{"formula": "Tm4AuN3", "sg": "P63/mmc", "xc": "r²SCAN", "formation energy from the elements [eV atom⁻¹]": -1.7}
{"formula": "BiFeO3", "sg": "R3m", "xc": "r2SCAN+U", "formation energy from the elements [eV atom⁻¹]": -1.5}
{"formula": "LaCdZn3 intermetallic", "sg": "Cmcm", "xc": "r²SCAN", "formation energy from the elements [eV atom⁻¹]": -0.3}
{"formula": "Cs3SbBr6", "sg": "R-3c", "xc": "HSE06", "theoretical minimum direct band gap [eV]": 3.91}